Computed values

Compound; Space group; Case; Functional; Relative permittivity ε_r (static, AMSET input); Effective polar optical phonon energy ħω_po [meV]
α-GeTe; R3m; temperature: 300, bands: hse06, carriers: electrons, doping: 19; phonons at Γ and the response to a field (r²SCAN+rVV10); 81.5; 20
tetragonal CsN3; -; temperature: 600, bands: hse06, carriers: holes, doping: 19; phonons at Γ and the response to a field (r²SCAN); 5.7; 20
orthorhombic MgCdSb4; C2221, no. 20; -; phonons at Γ and the response to a field (r²SCAN+rVV10); 22.3; 16
monoclinic As2Se3; C2/m, no. 12; -; phonons at Γ and the response to a field (r²SCAN+rVV10); 62.1; 20
orthorhombic Sn5SeS4; Ama2, no. 40; temperature: 600, bands: hse06, carriers: holes, doping: 19; phonons at Γ and the response to a field (r²SCAN); 33.1; 29
trigonal CsPbSb; P3m1, no. 156; temperature: 600, bands: hse06, carriers: holes, doping: 19; phonons at Γ and the response to a field (r²SCAN); 14.5; 11
orthorhombic HfSnSe3; Pnma, no. 62; temperature: 600, bands: hse06, carriers: electrons, doping: 19; phonons at Γ and the response to a field (r²SCAN+rVV10); 21.0; 18
orthorhombic Sn2SeS; Pmn21, no. 31; temperature: 900, bands: hse06, carriers: holes, doping: 19; phonons at Γ and the response to a field (r²SCAN); 24.0; 26
tetragonal BeCdGe2P4; I-4, no. 82; -; phonons at Γ and the response to a field (r²SCAN); 12.1; 44
Hg2As3P; P21; -; phonons at Γ and the response to a field (r²SCAN); 19.7; 9
cubic Ba4ZnGa12Ge4P6; I-43m, no. 217; temperature: 600, bands: hse06, carriers: electrons, doping: 19; phonons at Γ and the response to a field (r²SCAN); 27.1; 14
InRh3S6; I41/amd; temperature: 900, bands: hse06, carriers: holes, doping: 19; phonons at Γ and the response to a field (r²SCAN+rVV10); 14.0; 21
CdZn3Sb8; P21; temperature: 600, bands: hse06, carriers: electrons, doping: 19; phonons at Γ and the response to a field (r²SCAN+rVV10); 13.5; 17
orthorhombic K2AuBi; Cmcm, no. 63; temperature: 600, bands: hse06, carriers: electrons, doping: 19; phonons at Γ and the response to a field (r²SCAN+rVV10); 14.3; 10
tetragonal Hf4Zr6Rh9AuSn2Bi8; P-4, no. 81; temperature: 900, bands: hse06, carriers: electrons, doping: 19; phonons at Γ and the response to a field (r²SCAN); 24.4; 26
monoclinic CdZnSb4; P21/c, no. 14; -; phonons at Γ and the response to a field (r²SCAN+rVV10); 14.6; 14